formula  system  theory  remark  shift in carbon 1s binding energy from that of C bonded to 3 H and C in ethyl mercaptan vapor [eV]  initial-state part of the C 1s shift (relative to C bonded to 3 H and C in gaseous EtSH) [eV]  final-state (screening) part of the C 1s shift (relative to C bonded to 3 H and C in gaseous EtSH) [eV]
anatase TiO2(001) hydroxylated to 4.7 terminal OH groups/nm²  C atom (in C2H5S; bonded to 3 H and C) of the adsorbed product of the step OH* + EtSH → SEt* + H2O, coverage 0.78 per nm²  r2SCAN ΔSCF on r2SCAN+rVV10 geometries  not checked against measurements; the real surface's full reconstruction is left out; the product may have lower forms  -1.08  0.18  -1.26